Q: What does optB88-vdW//rev-vdW-DF2 give for splitting of chemisorbed Mo(NO) into a molybdenum adatom and adsorbed NO on Mo(110) (remark: this method puts whole depositions too far uphill; a ligand is bound by another atom than usual)?
A: The ΔE of reaction with adsorbates at infinite separation is -0.01 eV.

Task: estimate the PBEsol on r²SCAN geometries result for one impact of a neutral 35 eV Ar atom on Si(100)-(2×1), with one Cl on each dimer atom (incident along the normal, aimed at a point 0.1 Å from the highest Si atom, on a line that passes 0.75 Å from Cl 1.9 Å above the top and 0.10 Å from Si at the top, slab at 0 K, at the moment of the greatest force on the projectile) (remark: not checked against measurements; one trajectory, not a mean).
Answer: PE vs. resting slab + distant projectile 13.43 eV

Q: What does r²SCAN molecular dynamics give for one impact of a neutral 14.3 eV Xe atom on bare Pt(111) (incident at 45° from the normal, on a line that passes 0.44 Å from Pt at the top and 1.89 Å from Pt at the top, slab at 0 K, depths below the host's highest atom, negative above it) (remark: one trajectory, not a mean)?
A: The potential energy gained by the system at time 1.3 fs is -0.07 eV, the potential energy gained by the system at time 16.5 fs is -0.11 eV, the potential energy gained by the system at time 30.6 fs is -0.11 eV, the potential energy gained by the system at time 44.8 fs is 0.03 eV, the potential energy gained by the system at time 59.1 fs is 0.78 eV and the potential energy gained by the system at time 74 fs is 2.48 eV.

Q: What does r²SCAN+rVV10 give for Mo_5 cluster on bare TaN(100) with a distorted cubic structure of the substrate (minimum-energy configuration found, non-reacted with the surface) (remark: this method missed its lab check; rests on an intact structure that is metastable against reacting with the surface; the program warned about an electronic state; the slab's magnetism may be an artefact; a soft, vacancy-free slab, unlike the real crystal)?
A: The E_detach (one atom to an isolated adatom) is 1.54 eV.

Task: estimate the optB88-vdW//rev-vdW-DF2 result for surface-bound MoF5 on (001)-oriented, Mo/N-terminated beta-phase Mo2N (remark: the same calculation in rev-vdW-DF2 missed its lab check on binding energies).
Answer: harmonic Gibbs free energy of adsorption at 10 Pa and 200 °C -3.98 eV, harmonic Gibbs free energy of adsorption at 10 Pa and 300 °C -3.66 eV and harmonic Gibbs free energy of adsorption at 10 Pa and 400 °C -3.35 eV

Task: estimate the harmonic transition-state theory on RPBE//rev-vdW-DF2 result for the reaction Ru(acac)2(CO)2* → Ru(CH3C(O)CHC(CH2)O)(acac)(CO)2* + H* on Ru(0001) precovered with 1.3 acac per nm² (1.59 nm² cell, acac: acetylacetonate) (remark: the barrier may be too high, as the path starts above the reactants' lowest state; may be too fast, as any rise to the separated fragments isn't counted; the reactant is unbound in this method, so this means little).
Answer: log10 k_fwd (s⁻¹) at 200 °C 12.2, log10 k_fwd (s⁻¹) at 300 °C 12.4 and log10 k_fwd (s⁻¹) at 400 °C 12.6

Q: What does transition-state theory on rev-vdW-DF2//r²SCAN+rVV10 give for the reaction GeH4(g) → GeH3* + H* (dissociative adsorption) at the two atoms of one dimer (bare Si and bare Si) on clean Si(001)-(2×1) surface with a nearby C atom in the nearest equivalent top site without a bond to the reaction site (lateral cell area of 2.36 nm²) (remark: r2SCAN+rVV10 missed its lab check on barriers)?
A: The log10(k/s⁻¹) from the adsorbed state at 800 °C is 10.8 and the log10(k/s⁻¹) from the adsorbed state at 1000 °C is 11.0.

Q: What does PBEsol on r²SCAN+rVV10 geometries give for rutile-phase TiO2 containing 2 Al in place of Ti and 1 vacant O site per 8 formula units (lowest arrangement found, (101) film at 0% biaxial strain, space group Cm, the ideal rutile cell's axes) (remark: this method missed its lab check)?
A: The a-axis high-frequency permittivity ε_∞ is 5.57, the relative permittivity at optical frequencies for E ∥ b is 5.58 and the c-axis electronic dielectric constant is 6.51.

Task: estimate the r²SCAN-D4//ωB97X-D3(BJ) result for the gas-phase dissociative ionization e⁻ + TaCl4(NEtMe) → TaCl3(NEtMe)⁺ + Cl + 2 e⁻ (remark: not checked against measurements).
Answer: thermodynamic threshold (T = 0 K) 10.12 eV

Q: What does scalar-relativistic PBE0 give for an isolated system of one neutral helium atom and one neutral cobalt atom (head-on impact, CM-frame energies, lowest electronic state obtained) (remark: not checked against measurements)?
A: The closest-approach distance at 1 eV is 1.541 Å, the closest-approach distance at 3 eV is 1.223 Å, the closest-approach distance at 10 eV is 0.967 Å, the closest-approach distance at 30 eV is 0.754 Å, the closest-approach distance at 100 eV is 0.529 Å and the closest-approach distance at 300 eV is 0.3622 Å.

Q: What does B2GP-PLYP-D3(BJ)//ωB97X-D3(BJ) give for Cl atom loss from gaseous FeCl2 to form FeCl (remark: not checked against measurements; a ground state's spin is unsure)?
A: The bond dissociation energy D_0 is 4.61 eV.

Task: estimate the r²SCAN+rVV10//rev-vdW-DF2 result for the reaction Ir(cod)* → Ir* + cod* on Ir(111) (cod: 1,5-cyclooctadiene) (remark: the same calculation in rev-vdW-DF2 missed its lab check; only an estimate, as no saddle converged).
Answer: energy barrier for the surface reaction from the adsorbed initial state 2.79 eV

Q: What does PBEsol ΔSCF on r²SCAN+rVV10 geometries give for a surface Cu atom (bonded to 9 Cu, and to Cl of the adsorbate; level with the adsorbate-free surface's top heavy atom; one of 8 alike) beside reacted PCl3 (split into P (on Cu) and 3 × Cl (on Cu)) on clean Cu(111) (adsorbed at an areal density of 1.14/nm²) (remark: its lab check passed, but had no case like this; other products may be lower)?
A: The copper 2p3/2 electron binding energy below the Fermi level after calibration against a single experimental peak is 932.59 eV and the E_B(Cu 2p3/2) − E_B(substrate Cu 2p3/2) is -0.22 eV.

Task: estimate the r2SCAN result for a single N-for-O substitution in an amorphous oxide with cation composition In:Ga:Zn = 1:4:1 (site: O, original coordination: 3 Ga (1.83, 1.87, 1.97 Å), Fermi level: CBM, reference states: ½N2 and ½O2) (remark: a learned potential made the glass; not checked against measurements, and a related check on crystals missed; a single hole may be bound too weakly; one site in one model).
Answer: formation energy at charge 0 4.76 eV

Task: estimate the r²SCAN-D4/SMD//B3LYP-D4 with no outer waters and a literature proton hydration energy result for the dissociation C6H6O3 ⇌ C6H5O3⁻ + H⁺ in water (ligand, in any protonation state: maltolate) (remark: the same calculation in ωB97M-V/SMD missed its lab check; the method's mean absolute error on like measurements is 3.4 log units).
Answer: dissociation constant (pKa, 25 °C) 13.3

Q: What does PBEsol on rescaled r²SCAN geometries give for a free-standing 1.48 nm diameter [110] nanowire of CuAl2 (I4/mcm, No. 140) (longitudinal transport at 300 K, one 102-atom Al68Cu34 unit per period) (remark: not checked against measurements; the k-mesh may miscount a channel)?
A: The ballistic Landauer conductance is 11.2 G₀, the specific ballistic conductance G_b/A is 0.500 ×10¹⁵ S/m², the (G_bal/A)/(G_bal/A)_bulk is 0.557 and the σ/σ_bulk in the constant relaxation time approximation with τ = τ_bulk is 0.210.

Task: estimate the PBE0-D3(BJ)//ωB97X-D3(BJ) result for an intermediate of the gas-phase reaction Si(OCH3)3(CH2CH2CH3) + cyclo[OSiH2OSiH2OSiH2] → Si(OCH3)2(CH2CH2CH3)(OSiH2OSiH2OSiH2OCH3) (singlet, with both the old and the new bonds; second reactant: a molecular model of a siloxane ring of three Si; surface modeled: silica) (remark: not checked against measurements).
Answer: enthalpy relative to the separated reactants at 298 K 27.7 kJ/mol

Task: estimate the r²SCAN-D4//ωB97X-D3(BJ) result for the gas-phase ligand exchange Rh(C2H4)2Cp + AlH3 → RhH(C2H4)2 + AlH2Cp (remark: not checked against measurements).
Answer: TS enthalpy at 298 K relative to separated reactants (singlet pathway, step 1 of 2) 5.4 kJ/mol

Q: What does r²SCAN+rVV10 give for one H2O molecule in methylated silica glass (SiCOH) with three Si atoms per methyl group (simulation cell Si30C10O55H30) (at the transition state in the bottleneck of one simulation cell, within a ring of 10 Si and 10 O, centered 2.58 Å from the nearest atom of the unperturbed glass, shortest contact H···O 1.86 Å) (remark: the glass is a bond-switching model)?
A: The ω_harm of the guest (7th highest mode, fixed host) is 260 cm^-1 and the ω_harm of the guest (8th highest mode, fixed host) is 200 cm^-1.

Task: estimate the ωB97X-D3(BJ) result for gaseous Sb(NMe2)2⁺ (singlet, cation of: bis(dimethylamido)antimony).
Answer: Hirshfeld charge of the antimony atom 0.70 e and Hirshfeld charge per dimethylamido ligand 0.15 e

Q: What does r²SCAN+rVV10 on r²SCAN geometries give for interstitial Tl in amorphous InGaZnO4 (q = +3, midgap Fermi level, mean over the most stable site in each supercell) (remark: not checked against measurements; a learned potential made the glass)?
A: The incorporation energy with respect to bulk Tl is -0.77 eV and the E_sol (ref. free Tl atom) is -3.12 eV.

Q: What does r²SCAN-D4//ωB97X-D3(BJ) give for the gas-phase dissociation ZrCpCl → ZrCl + Cp (remark: not checked against measurements; a ground state's spin is unsure)?
A: The bond dissociation energy D_0 is 4.75 eV.

Q: What does RPBE//rev-vdW-DF2 give for the elementary step Al(CH3)Cl* + * → Al(CH3)* + Cl* on Co(0001) (remark: this method puts whole depositions too far uphill)?
A: The ΔE of reaction with adsorbates at infinite separation is -0.18 eV.

Q: What does transition-state theory on HSE06-D3(BJ)//r²SCAN+rVV10 give for MoO2Cl2 adsorbed on a full inhibitor layer of pinacolborane (bound by HBpin + H* → BC6H12O2* + H2; 1.7 per nm²) on amorphous Si3N4 with 4.3 NH2 and 4.3 NH per nm² (1.16 nm² cell, gas at 10 Pa) (remark: not checked against measurements; one patch of a glass that a learned potential made; the slab has a lower form; with estimated vibrations)?
A: The log₁₀ of the equilibrium fractional surface coverage of the undissociated molecule at 400 °C, reactions excluded is -6.2.

Task: estimate the r2SCAN result for an O atom (bonded to 2 Ga and 1 Zn; 3.39 Å from the defect) at interstitial H (charge -1; as H on metal; nearest metals Zn at 1.8 Å, In at 1.8 Å, Ga at 2.6 Å, Zn at 2.9 Å and Zn at 3.0 Å) in amorphous mixed oxide of indium, gallium and zinc in the atomic proportions 1:3:2 (remark: such values missed their lab check; a learned potential made the glass; usually not the lowest form at this charge).
Answer: ¹⁷O quadrupolar coupling constant C_Q 5.41 MHz and asymmetry parameter η of the electric field gradient tensor 0.61

Q: What does a collision-limit estimate on CCSD(T)//PBE0-D3(BJ) give for the gas-phase reaction Al(NHtBu)3 → Al(NHtBu)2 + NHtBu (remark: not checked against measurements)?
A: The log10 of the upper-bound first-order rate constant (s⁻¹) in the high-pressure limit at 200 °C is -24.4, the log10 of the upper-bound first-order rate constant (s⁻¹) in the high-pressure limit at 300 °C is -16.4 and the log10 of the upper-bound first-order rate constant (s⁻¹) in the high-pressure limit at 400 °C is -10.8.

Q: What does PBEsol on r²SCAN geometries give for an extra Li atom in amorphous AlN (charge +1, mean over cells) (remark: not checked against measurements; a learned potential made the glass)?
A: The migration barrier over 10 Å from the lowest-energy site is 1.91 eV.

Task: estimate the CCSD(T)//ωB97X-D3(BJ) result for gaseous SnMeI (name: iodo(methyl)tin) (remark: not checked against measurements; probably a little low, as the bonds to iodine come out too short).
Answer: vertical electron affinity 1.19 eV and vertical electron detachment energy of the anion 1.41 eV

Q: What does HSE06 on r²SCAN+rVV10 geometries give for an isolated slab with 6 metal-atom layers built from bulk P42/nmc HfO2 in the (001) orientation (indexed with a = 3.6 Å, b = 3.6 Å, c = 5.2 Å, 1 × (O → 2 F) per 25 Å² surface cell on each side) (remark: not checked against measurements; the film left that phase as it relaxed, and what it became depends on the search; the k-mesh can miss a band edge)?
A: The ionization energy averaged over both surfaces is 9.07 eV, the EA (average of both surfaces) is 2.93 eV and the calculated bandgap (counting any surface states) is 6.14 eV.

Q: What does r²SCAN-D4/SMD//B3LYP-D4 give for the aqueous cleavage of the Si-O bond of Si(OSiH3)3-OSiH3 (a cluster model of SiO2) by HF2⁻ (3 further explicit waters, etchant at 1 mol/L, associative path) (remark: this method missed its lab check; the change with temperature is unreliable)?
A: The log10 of the reaction rate per bond in 1/s from the Eyring equation at 80 °C with 1 M etchant is 2.9.

Task: estimate the rev-vdW-DF2 result for the Mo_Co defect 4.1 Å beneath the Al/Co-terminated (110) surface of CoAl (remark: this method missed its lab check on pure metals).
Answer: Mo-on-Co substitutional formation energy E_form with chemical potentials from the elemental solids (Co ferromagnetic) 2.40 eV

Q: What does HSE06 on r²SCAN+rVV10 geometries give for (Mg, Nb) co-doped layered hexagonal GaN with 25% Mg and 12.5% Nb on the cation sites, layers held flat (cell and ions relaxed to zero stress, single Ga30Mg12Nb6N48 SQS cell) (remark: not checked against measurements)?
A: The ΔE relative to wurtzite is 215.5 meV per formula unit.